- SrCaHf2O6 (space group Imm2): rSCAN calculated smallest valence-to-conduction band gap at the same k-point 4.725 eV
- rhombohedral In7As2P5 (space group R3m): DFT-r2SCAN ρ 4.958 g cm⁻³, average nearest-neighbor distance ⟨d_NN⟩ 2.569 Å, lattice parameter a 4.217 Å, c-axis length 72.32 Å, ⟨d⟩ from the P site to its 4 NNs 2.569 Å
- tetragonal Hf3Pt3Ge2C (space group I-4m2): DFT-HSE06 (remark: doubtful: the gap is so narrow that the bands may be inverted) hole effective mass m_h* harmonically averaged over directions 0.183 m₀
- tetragonal Hf3ZrPd6Ag2 (space group I4mm): DFT-r2SCAN ρ 11.86 g cm⁻³, average nearest-neighbor distance ⟨d_NN⟩ 2.792 Å, lattice parameter a 4.879 Å, c-axis length 17.43 Å, Hf–neighbour distance averaged over the 10 closest atoms 2.844 Å, Zr–neighbour distance averaged over the 10 closest atoms 2.859 Å
- triclinic In2P2S2TeSe5 (space group P1): DFT-PBEsol longitudinal wave speed c_L in a polycrystal 2.782 km s⁻¹, polycrystalline shear wave velocity 1.561 km s⁻¹, Θ_D (elastic) 171.8 K
- tetragonal TaTi2Al4 (space group I4/mmm): TM ΔE_f -0.28 eV/atom
- Pb3HgSe2Te2 (space group P3m1): rev-vdW-DF2 (remark: without LO-TO splitting) top zone-centre optical mode 155 cm^-1
- MgAgAl4 (space group C2/m), +2.4% biaxial strain in the (001) plane: EAM (force field) volume 17.9 Å3/atom